Simulation summary

BEEF-vdW on rev-vdW-DF2 geometries gives an ordered monolayer of the phosphonic acid C12H24F3O3P (R-PO(OH)2 → RPO3H* + H*, R = 12,12,12-trifluorododecyl, H* on a surface anion) on bare rutile TiO2(110) (remark: this kind of calculation missed its lab check; sensitive to the slab's thickness; at one density or more, not every molecule is bonded to the surface; at one density or more, protons moved, so the layer isn't quite the equation's product) a SAM packing density with the lowest energy per adsorbate (2.61 vs 3.49 vs 3.92) of 2.61 molecules/nm².
HSE06 predicts that the scandium–tantalum complex (Sc_Hf–Ta_Hf) in hafnium oxide (space group Pca21) (charge -1, spin 1/2, about C1 symmetry, nucleus: Hf with 7 O at 2.01 to 2.25 Å, 3.9 Å from the atom with the most spin) (remark: hardly checked against measurements for such a metal; the electron may be partly the host's own; the isotropic part lacks core polarization) has an isotropic component of the ¹⁷⁷Hf hyperfine tensor of 7.59 MHz and a ¹⁷⁷Hf anisotropic hyperfine parameter b (A∥ = a + 2b) of 0.53 MHz.
optB88-vdW//rev-vdW-DF2 gives bond cleavage in CH3OH* to yield CH2OH* and H* on Ru(0001) with an acetylacetonate adlayer of 2.5 ligands nm⁻² (1.59 nm² cell, acac: acetylacetonate) (remark: not checked against measurements) a ΔrE for separately adsorbed species of -0.01 eV.
HSE06 gives Ga on In's site next to interstitial F in bixbyite In2O3 (space group Ia-3) (in its lowest form at each charge) (remark: the supercell may bias an open shell's anisotropy; not checked against measurements) a lowest eigenvalue of the elastic dipole tensor in charge state 0 (positive for lattice expansion) of -4.6 eV, an intermediate eigenvalue of the elastic dipole tensor in charge state 0 (positive for lattice expansion) of -0.4 eV and a largest principal value of the elastic dipole tensor in charge state 0 (positive for lattice expansion) of 4.2 eV.
HSE06 on r2SCAN geometries predicts that a Ga atom (bonded to 4 O; 3.96 Å from the defect) at an O vacancy holding one H (charge -1; as H on metal; the missing O was bonded to 2 In, 1 Ga and 1 Zn; nearest metals In at 1.8 Å, Zn at 1.9 Å, Ga at 2.3 Å, In at 2.6 Å and Zn at 3.0 Å) in amorphous InGaZnO4 (remark: such values missed their lab check; a learned potential made the glass; it may ionize in a larger cell; metals trap two of the electrons, and in HSE06 such forms are almost never as stable as charge +1) has a ⁷¹Ga C_Q of 27.5 MHz.
r2SCAN+rVV10 predicts that the etch step (*N)SiF3 + CH3F(g) → *N(CH3) + SiF4(g) (CH3F breaking the last Si-N back bond; once the site has reacted with 2 HF) on a-Si3N4 with coverages of 4.3 nm⁻² for F and 4.3 nm⁻² for NH (Si site, reactant r(Si-F) = 1.57, 1.58, 1.58 Å and r(Si-N) = 1.67 Å, rupture of the 1.67 Å bond, A_cell = 1.16 nm²) (remark: its edge-sharing tetrahedra may be unusually reactive; one patch of a glass that a learned potential made; one site of one small amorphous model; the surface is metastable, as it has a lower form) has an E_HOMO − E_vac of the slab (after the step, any gaseous product desorbed) of -5.73 eV, a lowest unoccupied energy level of the slab relative to vacuum after the reaction step and removal of any gaseous product of -1.53 eV and an outward dipole difference per cell, μ_final − μ_initial, between the surfaces after and before the step, with any gaseous product desorbed of 0.30 e Å.
optB86b-vdW on r2SCAN geometries gives a gold interstitial (Au_i) in tantalum nitride (space group P-62m) (remark: not checked against measurements; may not be converged with the cell's size; it pushes an atom of N off its site) a dissolution energy of Au, referenced to bulk Au of 9.19 eV.
PBE0-D3(BJ)//ωB97X-D3(BJ) gives the product complex of the gas-phase protolysis Ir(acac)3 + HI → Ir(acac)2I + Hacac (singlet; Hacac: acetylacetone (enol), acac: acetylacetonate) (remark: not checked against measurements) a ΔH_298 with respect to the isolated reactants of -57.3 kJ/mol.
r2SCAN on HSE06 geometries predicts that the silicon–hydrogen complex (Si_Ge–H_i) in α-germanium (at the measured lattice, charge 0, spin 1/2, about C3v symmetry, nucleus: Ge with 4 Ge at 2.44 to 2.45 Å, 8.41 Å from the atom with the most spin, mean of 3 alike) (remark: this charge is never the stable one; probably depends on the cell's size; the isotropic part lacks core polarization) has an isotropic hyperfine coupling A_iso of the ⁷³Ge nucleus of -16.0 MHz and a ⁷³Ge axial hyperfine parameter b (defined by A∥ = a + 2b) of -0.34 MHz.
RPBE//rev-vdW-DF2 gives CH2CCH2* → CH2CCH* + H* on Co(0001) (remark: the saddle is mainly another motion than the bond's breaking) an energy of the activated complex relative to the reactant in the gas phase of -0.34 eV.
HISS predicts that the vacancy–hydrogen complex (V_Ga–H_i) in beta-gallium oxide (Ga site with O coordination number 4 and average bond distance 1.84 Å, supercell moment 1 μB for charge -1, 0 μB for charge -2, metastable atomic arrangement for charge -2) (remark: such barriers missed their lab check, and real ones can be far lower) has a classical activation energy for electron capture at charge -1, from the CC diagram of 0.20 eV and a non-radiative electron-capture barrier by Marcus theory, starting from charge state -1 of 0.20 eV.
r2SCAN predicts that Zn2SnO4 (P4122) doped with 3.1×10^21 cm^-3 Sb on Sn sites (25% substitution) (periodically doped with neutral impurities, r2SCAN cell parameters from before doping, excluding SOC) (remark: the same calculation in HSE06 missed its lab check) has a c-axis optical effective mass of the undoped host at the same electron density in the rigid-band approximation of 0.580 m_0 and an optical mass tensor component normal to c for undoped host bands rigidly filled to the same electron density of 0.596 m_0.
r2SCAN on r2SCAN+rVV10 geometries gives free-standing wz-ZnO(0001) (bulk space group P6_3mc, thickness of 6 cation layers) (2×2 surface unit cell (36 Å²) with 1 each of OH⁻ and H⁺ adsorbed on the positive and negative sides, respectively) (remark: not checked against measurements; unsure, as the film's gap is nearly or fully closed in r2SCAN+rVV10; includes the effect of the field from its faces' net charge) a slab energy in excess of the bulk crystal and free H2O at 0 K, divided by the total area of both surfaces of 1.052 J/m2 and a 0 K formation energy E_form relative to wurtzite bulk (P63mc) and H2O(g) of 197.8 meV per cation.
binary-encounter-Bethe (BEB) theory on G0W0 levels//ωB97X-D3(BJ) gives gaseous BMe3(NMe3) (name: trimethyl(trimethylamine)boron) (remark: not checked against measurements) an ionization rate constant Kiz for Maxwellian electrons at Te = 2 eV of 5.1e-16 m³/s, an ionization rate constant Kiz for Maxwellian electrons at Te = 3 eV of 4.5e-15 m³/s, an ionization rate constant Kiz for Maxwellian electrons at Te = 5 eV of 3.1e-14 m³/s and an ionization rate constant Kiz for Maxwellian electrons at Te = 10 eV of 1.6e-13 m³/s.
HSE06 on r2SCAN geometries predicts that a Zn atom (bonded to 4 O at 1.94 to 2.07 Å) in amorphous phase of In-Ga-Zn-O with 5:1:6 cation stoichiometry (defect-free quenched configuration #7) (remark: such values missed their lab check; a learned potential made the glass) has a zinc-67 quadrupolar coupling C_Q of 27.3 MHz.
PBEsol on HSE06 geometries predicts that the chlorine–nitrogen complex (Cl_O–N_O) in monoclinic zirconia (charge -1, spin 1/2, on the O site with 4 Zr at a mean 2.21 Å and the O site with 3 Zr at a mean 2.09 Å, about C1 symmetry, nucleus: Zr with 6 O at 2.10 to 2.28 Å and 1 Cl at 2.42 Å, with the most spin) (remark: hardly checked against measurements for such a metal; the orbital term is left out, and may be large; the isotropic part lacks core polarization) has an axial hyperfine parameter b of ⁹¹Zr (defined by A∥ = a + 2b) of -8.74 MHz.
r2SCAN+rVV10 gives an isolated Ag adatom at the B-type step (triangular microfacet) on Ti(0001) (remark: this method missed its lab check on barriers) a diffusion barrier for hopping along the lower step edge of 0.335 eV, an energy barrier for an adatom at the upper step edge to hop down to the lower terrace of 0.631 eV and an exchange barrier for interlayer transport down the step, measured from the upper-edge site of 0.388 eV.
rev-vdW-DF2 gives the band of the symmetric Co-C stretch of CH bonded to two C and Co (one mode per cell) at the reacting site after the step CoCp(CO)2 → Co(C5H5)(CO)* + CO* on bare (110)-oriented Mo (A_cell = 1.1 nm²) (remark: such values missed their lab check in r2SCAN+rVV10; the product may have lower forms) a band position (harmonic approximation) of 394 cm^-1.
HSE06 on r2SCAN geometries gives a Zn atom (bonded to 4 O and 1 H; to 4 O without the defect; 1.74 Å from the defect) at an O vacancy holding two H (charge 0; as two H on metals; the missing O was bonded to 3 Ga; nearest metals Ga at 1.8 Å, Ga at 2.1 Å, Ga at 2.2 Å, Ga at 3.1 Å and Zn at 3.4 Å) in a-GaZnO (Ga:Zn = 5:1) (remark: such values missed their lab check; a learned potential made the glass) a zinc-67 quadrupolar coupling C_Q of 18.0 MHz.
HSE06 on r2SCAN geometries gives a Zn atom (with a share of the trapped electrons; neighbours O at 1.94, 1.95 and 2.20 Å; nearest metal In at 2.61 Å; 4.12 Å from the defect) at interstitial H (charge -1; as a hydroxyl; nearest metals Ga at 2.4 Å, In at 2.5 Å, Ga at 2.7 Å, Zn at 2.7 Å and In at 2.7 Å) in amorphous phase of In-Ga-Zn-O with 2:1:1 cation stoichiometry (remark: such values missed their lab check; a learned potential made the glass; metals trap two of the electrons, and in HSE06 such forms are almost never as stable as charge +1; includes a lasting rearrangement of the glass; the sign means little, as η is near 1) a zinc-67 quadrupolar coupling C_Q of 24.1 MHz and an electric-field-gradient (EFG) asymmetry η of 0.94.
PBEsol gives the band of the scissor of SiH2 bonded to C and Ge (one mode per cell) at the reacting site after the step SiH3CH3(g) → SiH2CH3* + H* (at two bonded surface atoms (bare Ge and bare Ge)) on otherwise H-saturated Si(110) surface (A_cell = 1.3 nm²) (remark: the product may have lower forms) a band position (harmonic approximation) of 881 cm^-1.
r2SCAN predicts that an O atom (bonded to 2 Si at 1.61 to 1.67 Å with an angle of 126°; 2.4 Å from the defect's centre; 3.4 Å into the amorphous SiO2 from the electrode's outer plane) at an O vacancy (1.7 Å into the amorphous SiO2 from the electrode's outer plane) in a stack of amorphous SiO2 sandwiched between W(110) electrodes with 1.8 additional O atoms/nm² (remark: one small model of the interface; the stack has a lower, rebuilt form) has a Bader partial charge q of oxygen (ground state) of -1.67 e and a change in the atom's electron count on creating its core hole, for bands within about 1 eV of the Fermi level of -0.01.
rev-vdW-DF2 with spin-orbit coupling predicts that a bilayer of SnSSe (Se-Sn-S from the bottom) on GaSe in AbbA BcA stacking (sites lettered from the bottom, anions in capitals, strained to a common lattice) (remark: not checked against measurements) has a VBM energy at 0.21 of the way from Γ to K, with the vacuum level above the slab set to zero of -6.284 eV, a layer 1 character of the valence-band maximum (bottom layer = 1) of 81 %, a layer 2 character of the valence-band maximum (bottom layer = 1) of 19 %, an energy of the conduction band bottom at M with the top-side vacuum level set to zero of -5.664 eV, a layer-projected weight of the conduction band minimum (CBM) on layer 1 from the bottom of 4 % and a layer-projected weight of the conduction band minimum (CBM) on layer 2 from the bottom of 96 %.
rev-vdW-DF2 on r2SCAN+rVV10 geometries gives single O atom on free-standing 1L h-BN with a 21.8° 5–7 tilt grain boundary and B–B bonds (relaxed defect not equivalent on both faces, the upper face chosen by convention) (remark: barely checked against measurements) a BE at the most stable site (vs. gas-phase atom, positive if bound) of 7.14 eV, an E_ads(½ O2) at the deepest site of -4.08 eV and a ΔE_trap at the deepest site (relative to a pristine-sheet adatom, negative if trapped) of -5.20 eV.
PBEsol on HSE06 geometries predicts that Ru on C's site in C (space group Fd-3m) (charge -1, spin 1/2, about C3v symmetry, nucleus: C with 4 C at 1.49 to 1.55 Å, 2.7 Å from the atom with the most spin, mean of 3 alike) has a carbon-13 contact hyperfine coupling of 10.8 MHz, an anisotropic ¹³C HFC A_aniso (A∥ = A_iso + 2A_aniso) of 1.11 MHz and a spin density integrated over the atom's Voronoi cell of 0.017 electrons.
optB88-vdW//rev-vdW-DF2 predicts that the reaction Zr(N(CH3)2)4(g) + 3 [Al(CH3)2Cl]2(g) → ZrAl3(s) + 3 Al(CH3)Cl2(g) + 4 CH3NCH2(g) + 2 H2(g) + 9 CH3(g) (remark: this method missed its lab check, putting depositions too far uphill) has an E_elec(products) − E_elec(reactants) of 25.48 eV, a reaction Gibbs energy at 200 °C with all gaseous species at partial pressures of 1 bar of 14.23 eV, a reaction Gibbs energy at 300 °C with all gaseous species at partial pressures of 1 bar of 12.23 eV and a reaction Gibbs energy at 400 °C with all gaseous species at partial pressures of 1 bar of 10.25 eV.
HSE06 on r2SCAN geometries gives an O atom (bonded to 1 In and 2 Ga at 1.82 to 2.23 Å) in a-InGaO (In:Ga = 1:5) (defect-free quenched configuration #5) (remark: such values missed their lab check; a learned potential made the glass) a NQCC C_Q for ¹⁷O of 5.97 MHz.
HSE06-D3//r2SCAN+rVV10 gives GaMe3 adsorbed on GaAs(100)-(2×2), ending in As-S pairs (coverage 0.78 per nm², reacted: split into GaC2H6 (on As and S) and CH3 (on As), 1 Ga-C bond opened) (remark: not checked against measurements; other products may be lower) a reactive chemisorption energy, gas-phase reference (negative = exothermic) of -2.38 eV.
r2SCAN on HSE06 geometries gives the hafnium–silicon complex (Hf_Al–Si_Al) in corundum (alumina) (charge -1, spin 1/2, about C3 symmetry, nucleus: Al with 6 O at 1.85 to 1.98 Å, 4.69 Å from the atom with the most spin, mean of 3 alike) (remark: this charge is never the stable one; the isotropic part lacks core polarization) a ²⁷Al isotropic hyperfine coupling constant of 8.63 MHz and an axial part b of the aluminum-27 hyperfine interaction (A∥ = A_iso + 2b) of 0.47 MHz.
HSE06 gives a V_O defect in the vicinity of the interface between Al2O3 and the In-terminated (001) surface of InAs (4.5 Å into the amorphous Al2O3 from interface 2, the lower cation-terminated (001) face of InAs against Al2O3, at a site bonded to 3 Al) (remark: one site in one model; this method missed its lab check) a Fermi-contact term A_iso for Al-27, atom of highest spin density, q = +1 of 294.0 MHz.
binary-encounter-Bethe (BEB) theory on G0W0 levels//ωB97X-D3(BJ) predicts that gaseous SiMeBr3 (name: tribromo(methyl)silane) (remark: not checked against measurements) has an ionization rate constant Kiz for Maxwellian electrons at Te = 2 eV of 4.8e-16 m³/s, an ionization rate constant Kiz for Maxwellian electrons at Te = 3 eV of 4.3e-15 m³/s, an ionization rate constant Kiz for Maxwellian electrons at Te = 5 eV of 2.9e-14 m³/s and an ionization rate constant Kiz for Maxwellian electrons at Te = 10 eV of 1.4e-13 m³/s.
HSE06 on r2SCAN geometries gives an O atom (bonded to 3 In; 2.96 Å from the defect) at an O vacancy holding two H (charge +2; as one H on metal and a hydroxyl; the missing O was bonded to 1 In, 1 Ga and 1 Zn; nearest metals Zn at 1.9 Å, Ga at 2.1 Å, In at 2.9 Å, Ga at 3.3 Å and Ga at 3.3 Å) in amorphous phase of In-Ga-Zn-O with 1:2:1 cation stoichiometry (remark: such values missed their lab check; a learned potential made the glass) a NQCC C_Q for ¹⁷O of 5.26 MHz.